We ran r²SCAN on a neutral Zn(S) center (next to 3 Al and 1 Zn) in ZnAl5S8 in I-4m2 (supercell of 28 atoms) and found that its mean radial shift ⟨Δr⟩ of the defect's first neighbours (negative if inward) is 0.004 angstrom and its maximum change in position of a host atom is 0.244 angstrom.
When a neutral V(As) center (site 7 of 8) in In5Al3As8 in Cm (supercell of 32 atoms) is calculated with r²SCAN, the mean radial shift ⟨Δr⟩ of the defect's first neighbours (negative if inward) is -0.188 angstrom and the maximum change in position of a host atom is 0.684 angstrom.